DFT results

Formula, Space group, Functional, Electronic permittivity in HSE06, experiment
Sc3GaO6, R-3, "HSE06, on the structure from r²SCANh", 3.88, -
Cd1 O9 Sn3 Ta2, Cm, "HSE06, on the structure from r²SCAN", 5.19, -
TiSn2O6, P42/mnm, "HSE06, on the structure from r²SCAN", 4.50, -
wurtzite GaN, P63mc, "HSE06, on the structure from r²SCAN", 5.14, "electronic permittivity 5.35 (wurtzite, high-frequency)"
chalcopyrite copper gallium diselenide, I-42d, "HSE06, on the structure from r²SCAN+rVV10", 7.74, "electronic permittivity 7.3 (298 K, from refractive index squared)"
Mg1 Ni4 O8, R-3m, "HSE06, on the structure from r²SCAN+U", 6.60, -
m-hafnium oxide, -, "HSE06, on the structure from r²SCAN", 4.27, HfO2 (phase not stated): electronic permittivity 4 (refractive index squared)
gadolinium titanate pyrochlore, -, "HSE06, on the structure from r²SCAN", 4.99, -
NiTeO4, P21/c, "HSE06, on the structure from r²SCAN+U", 4.30, -